Computed values

Li$_3$CrV$_2$O$_6$ in C2/m by r²SCAN+U → maximum local moment m$_{max}$ 2.41 μB, magnetization 0.00 T, lowest energy among non-FM spin configurations, referenced to FM -56 meV per magnetic atom
Ta$_2$CoB$_2$ in Immm by r2SCAN → maximum local moment m$_{max}$ 0.66 μB, magnetization 0.00 T, absolute DOS spin polarization at E$_F$ 0.00 %, lowest energy among non-FM spin configurations, referenced to FM -12 meV per magnetic atom
kagome CoSn by r2SCAN → maximum local moment m$_{max}$ 1.11 μB, magnetization 0.00 T, absolute DOS spin polarization at E$_F$ 0.00 %, lowest energy among non-FM spin configurations, referenced to FM -27 meV per magnetic atom
Tc$_3$FeAl$_4$ in Pmma by r2SCAN → maximum local moment m$_{max}$ 2.55 μB, magnetization 0.00 T, absolute DOS spin polarization at E$_F$ 0.00 %
Mo$_3$I$_8$ in P$\bar{3}$m1 by r²SCAN+rVV10 (remark: the magnetic order is undecided) → maximum local moment m$_{max}$ 2.11 μB, magnetization 0.00 T, absolute DOS spin polarization at E$_F$ 0.00 %, lowest energy among non-FM spin configurations, referenced to FM -2 meV per magnetic atom
Cu$_2$NiSnO$_4$ in P2/m by r2SCAN → maximum local moment m$_{max}$ 1.63 μB, magnetization 0.00 T, lowest energy among non-FM spin configurations, referenced to FM -6 meV per magnetic atom
Ni$_5$Pt$_6$ in P1 by r2SCAN → maximum local moment m$_{max}$ 1.05 μB, magnetization 0.52 T, absolute DOS spin polarization at E$_F$ 57 %, lowest energy among non-FM spin configurations, referenced to FM 50 meV per magnetic atom
TlNi$_8$B$_{15}$O$_{32}$ in P1 by r²SCAN+U → maximum local moment m$_{max}$ 1.73 μB, magnetization 0.00 T, lowest energy among non-FM spin configurations, referenced to FM -5.8 meV per magnetic atom